Simulation summary

We ran DFT-r2SCAN on Ga$_3$ZnMn$_4$ (space group Pmmm) and found that its electrons per atom (filled shells, Ga 4p) is 2.7 and its band centre from the Fermi level (filled shells, Ga 4p) is -3.64 eV.

We ran DFT-r2SCAN on InAuAg$_6$ (space group P-6m2) and found that its electrons per atom (filled shells, Ag 4d) is 9.8, its band centre from the Fermi level (filled shells, Ag 4d) is -4.87 eV, its electrons per atom (filled shells, Au 5d) is 9.8, its band centre from the Fermi level (filled shells, Au 5d) is -4.23 eV, its electrons per atom (filled shells, In 5s) is 1.4 and its band centre from the Fermi level (filled shells, In 5s) is -5.97 eV.

When SnIn$_8$Mg$_2$ (space group P4/mmm) is calculated with DFT-r2SCAN, the electrons per atom (filled shells, Sn 5p) is 2.4 and the band centre from the Fermi level (filled shells, Sn 5p) is -3.08 eV.

When CsAc2(IO6)(O2) (space group P2/m) is calculated with DFT-r2SCAN, the electrons per atom (filled shells, I 5p) is 1.4, the band centre from the valence band top (filled shells, I 5p) is -6.45 eV, the electrons per atom (filled shells, O 2p) is 4.7 and the band centre from the valence band top (filled shells, O 2p) is -2.75 eV.

We ran DFT-r2SCAN on ZnTi$_2$Sb$_3$ (space group P-4m2) and found that its electrons per atom (filled shells, Sb 5p) is 3.7 and its band centre from the Fermi level (filled shells, Sb 5p) is -3.00 eV.

When NiCoLa$_2$C (space group P4/mmm) is calculated with DFT-r2SCAN, the electrons per atom (filled shells, Ni 3d) is 8.9, the band centre from the Fermi level (filled shells, Ni 3d) is -1.30 eV, the electrons per atom (filled shells, C 2p) is 3.3 and the band centre from the Fermi level (filled shells, C 2p) is -3.03 eV.

We ran DFT-r2SCAN on Pd$_2$BiO$_4$ (space group P-1) and found that its electrons per atom (filled shells, Bi 6s) is 1.8, its band centre from the Fermi level (filled shells, Bi 6s) is -10.00 eV, its electrons per atom (filled shells, Bi 6p) is 1.4, its band centre from the Fermi level (filled shells, Bi 6p) is -4.95 eV, its electrons per atom (filled shells, Pd 4d) is 8.4 and its band centre from the Fermi level (filled shells, Pd 4d) is -3.56 eV.

When AuSrSi (space group P2$_1$3) is calculated with DFT-r2SCAN, the electrons per atom (filled shells, Au 5d) is 9.6, the band centre from the Fermi level (filled shells, Au 5d) is -5.42 eV, the electrons per atom (filled shells, Si 3p) is 3.6 and the band centre from the Fermi level (filled shells, Si 3p) is -2.67 eV.

We ran DFT-r2SCAN on CsCOF$_3$ (space group P2$_1$/c) and found that its electrons per atom (filled shells, F 2p) is 5.4 and its band centre from the valence band top (filled shells, F 2p) is -3.80 eV.

When NbHg$_2$Cl$_5$ (space group I4mm) is calculated with r2SCAN+rVV10, the electrons per atom (filled shells, Hg 5d) is 10, the band centre from the Fermi level (filled shells, Hg 5d) is -6.35 eV, the electrons per atom (filled shells, Nb 4d) is 3.5, the electrons per atom (filled shells, Cl 3p) is 5.3 and the band centre from the Fermi level (filled shells, Cl 3p) is -4.49 eV.

We ran r2SCAN+rVV10 on Fr2CaI2Cl2 (space group I4/mmm) and found that its electrons per atom (filled shells, I 5p) is 5.7, its band centre from the valence band top (filled shells, I 5p) is -0.44 eV, its electrons per atom (filled shells, Cl 3p) is 5.8 and its band centre from the valence band top (filled shells, Cl 3p) is -2.14 eV.

We ran DFT-r2SCAN on Cu6Se2S (space group C2/m) and found that its electrons per atom (filled shells, Cu 3d) is 9.8, its band centre from the Fermi level (filled shells, Cu 3d) is -3.09 eV, its electrons per atom (filled shells, Se 4p) is 4.8, its band centre from the Fermi level (filled shells, Se 4p) is -4.12 eV, its electrons per atom (filled shells, S 3p) is 5.0 and its band centre from the Fermi level (filled shells, S 3p) is -5.16 eV.

We ran DFT-r2SCAN on Al$_4$RhCoY$_2$ (space group Amm2) and found that its electrons per atom (filled shells, Al 3p) is 2.2 and its band centre from the Fermi level (filled shells, Al 3p) is -2.84 eV.

We ran r2SCAN+rVV10 on Na$_3$I$_2$Br (space group Immm) and found that its electrons per atom (filled shells, I 5p) is 5.7, its band centre from the valence band top (filled shells, I 5p) is -0.99 eV, its electrons per atom (filled shells, Br 4p) is 5.7 and its band centre from the valence band top (filled shells, Br 4p) is -1.61 eV.

When ZrInAl (space group I41/amd) is calculated with DFT-r2SCAN, the electrons per atom (filled shells, Al 3p) is 2.0 and the band centre from the Fermi level (filled shells, Al 3p) is -3.56 eV.

When Sr8Bi5As (space group I-4) is calculated with r2SCAN+rVV10, the electrons per atom (filled shells, Bi 6s) is 1.8, the band centre from the Fermi level (filled shells, Bi 6s) is -9.73 eV, the electrons per atom (filled shells, Bi 6p) is 4.7, the band centre from the Fermi level (filled shells, Bi 6p) is -1.08 eV, the electrons per atom (filled shells, As 4s) is 1.8 and the band centre from the Fermi level (filled shells, As 4s) is -9.19 eV.

When Pd$_3$NiTi$_2$ZrAs$_4$ (space group Pm) is calculated with DFT-r2SCAN, the electrons per atom (filled shells, Zr 4d) is 3.1, the band centre from the Fermi level (filled shells, Zr 4d) is -3.02 eV, the electrons per atom (filled shells, Ti 3d) is 2.9, the band centre from the Fermi level (filled shells, Ti 3d) is -2.20 eV, the electrons per atom (filled shells, Ni 3d) is 8.9 and the band centre from the Fermi level (filled shells, Ni 3d) is -2.06 eV.

When Ga$_3$Co$_4$Ti$_2$ (space group P-3m1) is calculated with DFT-r2SCAN, the electrons per atom (filled shells, Ga 4p) is 2.6 and the band centre from the Fermi level (filled shells, Ga 4p) is -4.06 eV.

When AlTaTi$_2$C$_2$ (space group P6$_3$/mmc) is calculated with DFT-r2SCAN, the electrons per atom (filled shells, Ti 3d) is 2.8, the band centre from the Fermi level (filled shells, Ti 3d) is -2.58 eV, the electrons per atom (filled shells, Ta 5d) is 3.8, the electrons per atom (filled shells, Al 3p) is 2.3, the band centre from the Fermi level (filled shells, Al 3p) is -2.57 eV and the electrons per atom (filled shells, C 2p) is 3.3.

When Ga$_6$InMg (space group Pmm2) is calculated with DFT-r2SCAN, the electrons per atom (filled shells, Ga 4p) is 2.1 and the band centre from the Fermi level (filled shells, Ga 4p) is -3.92 eV.

We ran DFT-r2SCAN on ScNaP$_2$S$_6$ (space group Fdd2) and found that its electrons per atom (filled shells, Sc 3d) is 1.6, its electrons per atom (filled shells, P 3p) is 2.9, its electrons per atom (filled shells, S 3p) is 4.6 and its band centre from the valence band top (filled shells, S 3p) is -1.90 eV.

We ran r2SCAN+rVV10 on AcLiCl$_4$ (space group I4$_1$/a) and found that its electrons per atom (filled shells, Ac 6d) is 1.5, its electrons per atom (filled shells, Ac 5f) is 0.4, its band centre from the valence band top (filled shells, Ac 5f) is -1.20 eV, its electrons per atom (filled shells, Cl 3p) is 5.5 and its band centre from the valence band top (filled shells, Cl 3p) is -1.19 eV.

When Ni$_2$Sc$_5$Y (space group Cmcm) is calculated with DFT-r2SCAN, the electrons per atom (filled shells, Y 4d) is 2.2, the band centre from the Fermi level (filled shells, Y 4d) is -1.44 eV, the electrons per atom (filled shells, Sc 3d) is 1.9, the band centre from the Fermi level (filled shells, Sc 3d) is -1.32 eV, the electrons per atom (filled shells, Ni 3d) is 8.9 and the band centre from the Fermi level (filled shells, Ni 3d) is -2.25 eV.

When PdYTeO$_6$ (space group P-31c) is calculated with DFT-r2SCAN, the electrons per atom (filled shells, Te 5p) is 1.2, the band centre from the valence band top (filled shells, Te 5p) is -6.95 eV, the electrons per atom (filled shells, O 2p) is 5.0 and the band centre from the valence band top (filled shells, O 2p) is -4.10 eV.

When C$_9$H$_9$Cl$_2$N$_3$O$_3$S (space group P-1) is calculated with r2SCAN+rVV10, the electrons per atom (filled shells, C 2p) is 2.7, the band centre from the valence band top (filled shells, C 2p) is -4.81 eV, the electrons per atom (filled shells, H 1s) is 0.6, the band centre from the valence band top (filled shells, H 1s) is -6.37 eV, the electrons per atom (filled shells, O 2p) is 4.9 and the band centre from the valence band top (filled shells, O 2p) is -2.59 eV.

When Ag$_2$Sb$_3$Te$_3$Se$_2$ (space group I4/mmm) is calculated with r2SCAN+rVV10, the electrons per atom (filled shells, Ag 4d) is 9.8, the band centre from the Fermi level (filled shells, Ag 4d) is -4.04 eV, the electrons per atom (filled shells, Sb 5s) is 1.9, the band centre from the Fermi level (filled shells, Sb 5s) is -9.17 eV, the electrons per atom (filled shells, Sb 5p) is 2.8 and the electrons per atom (filled shells, Te 5s) is 1.9.

We ran r2SCAN+U on Ho-211 (BaHo2CuO5) and found that its electrons per atom (filled shells, O 2p) is 5.1 and its band centre from the valence band top (filled shells, O 2p) is -1.95 eV.

We ran r2SCAN+rVV10 on Tl$_2$CsBrF$_2$ (space group P2$_1$/m) and found that its electrons per atom (filled shells, Br 4p) is 5.5, its band centre from the valence band top (filled shells, Br 4p) is -1.05 eV, its electrons per atom (filled shells, F 2p) is 5.7 and its band centre from the valence band top (filled shells, F 2p) is -2.66 eV.

We ran DFT-r2SCAN on Bi$_3$SiO$_7$ (space group P6$_3$) and found that its electrons per atom (filled shells, O 2p) is 5.0 and its band centre from the Fermi level (filled shells, O 2p) is -2.73 eV.

We ran DFT-r2SCAN on ScTaAl4 (space group F-43m) and found that its electrons per atom (filled shells, Sc 3d) is 1.9, its band centre from the Fermi level (filled shells, Sc 3d) is -1.83 eV, its electrons per atom (filled shells, Ta 5d) is 4.2, its band centre from the Fermi level (filled shells, Ta 5d) is -1.65 eV, its electrons per atom (filled shells, Al 3p) is 2.3 and its band centre from the Fermi level (filled shells, Al 3p) is -4.02 eV.

We ran DFT-r2SCAN on Al$_2$Pd$_9$Te (space group P4/mmm) and found that its electrons per atom (filled shells, Pd 4d) is 9.3, its band centre from the Fermi level (filled shells, Pd 4d) is -2.80 eV, its electrons per atom (filled shells, Al 3p) is 1.9, its band centre from the Fermi level (filled shells, Al 3p) is -3.90 eV, its electrons per atom (filled shells, Te 5s) is 1.8 and its band centre from the Fermi level (filled shells, Te 5s) is -12.40 eV.

When Pd$_2$LaSi$_3$ (space group I4/mmm) is calculated with DFT-r2SCAN, the electrons per atom (filled shells, Si 3p) is 2.8 and the band centre from the Fermi level (filled shells, Si 3p) is -3.37 eV.